First-principles data

orthorhombic CaZrO3 [Pnma], Fe on Zr's site | r2SCAN with HSE06 band edges | zero phonon line (electron capture at charge 0): 3.68 eV | relaxation energy (electron capture at charge 0): 1.17 eV | mean phonon energy (electron capture at charge 0): 74 meV | lower bound on the Huang Rhys factor (electron capture at charge 0): 15.7 | classical barrier to nonradiative capture (electron capture at charge 0): 1.36 eV | emission peak if radiative (electron capture at charge 0): 2.52 eV